Computed values

- tetragonal Ca₂Ti₂O₅ [P4/mmm]: SevenNet-l3i5 (machine-learned potential) (remark: without LO-TO splitting) highest optical phonon frequency at Γ 559 1/cm
- PtPdSi2 [P21/m]: PBEsol (remark: without LO-TO splitting) highest optical phonon frequency at Γ 394 1/cm
- rhombohedral HgPbSeTe [R3m]: r2SCAN (remark: without LO-TO splitting) highest optical phonon frequency at Γ 143 1/cm
- monoclinic MnAu₃Al [P2₁/m]: PBEsol (remark: without LO-TO splitting) highest optical phonon frequency at Γ 238 1/cm
- cubic Hf₂Co₆C [Fm3̄m]: r2SCAN (remark: without LO-TO splitting) highest optical phonon frequency at Γ 636 1/cm
- tetragonal TiNbN [P4/nmm]: PET-OMat-S (machine-learned potential) (remark: without LO-TO splitting) highest optical phonon frequency at Γ 602 1/cm
- tetragonal Os₄Pd₅ [I4/mmm]: PBEsol (remark: without LO-TO splitting) highest optical phonon frequency at Γ 234 1/cm
- tetragonal HfZrAg [P4/nmm]: PET-MAD-S 1.6 (machine-learned potential) (remark: without LO-TO splitting) highest optical phonon frequency at Γ 194 1/cm
- Ta7W [Cmmm]: PET-MAD-S 1.6 (machine-learned potential) (remark: without LO-TO splitting) highest optical phonon frequency at Γ 151 1/cm
- trigonal CeAg₃As₂ [P3̄m1]: SevenNet-0 (machine-learned potential) (remark: without LO-TO splitting) highest optical phonon frequency at Γ 148 1/cm
- triclinic C₁₈H₁₅ClF₃NO [P1]: SevenNet-l3i5+D3(BJ) (machine-learned potential) (remark: without LO-TO splitting) highest optical phonon frequency at Γ 3324 1/cm
- tetragonal Zr₃W₂ [I4/mmm]: HSE06 (remark: without LO-TO splitting) highest optical phonon frequency at Γ 223 1/cm
- monoclinic C₁₈H₁₀Br₂N₂O₄ [P2₁/c], at 2 GPa: rVV10 (remark: doubtful: the cell's symmetry or starting geometry may have kept it from a lower structure; without LO-TO splitting) highest optical phonon frequency at Γ 3180 1/cm
- tetragonal NbFe₂Ni₅ [I4/mmm]: PET-OMat-S (machine-learned potential) (remark: without LO-TO splitting) highest optical phonon frequency at Γ 287 1/cm
- tetragonal V₂NbCu₃ [P4/mmm]: HSEsol (remark: without LO-TO splitting) highest optical phonon frequency at Γ 280 1/cm
- triclinic C₂₀H₂₀F₆O₄PS₁₂ [P1̄], at 3 GPa: rVV10 (remark: without LO-TO splitting) highest optical phonon frequency at Γ 3115 1/cm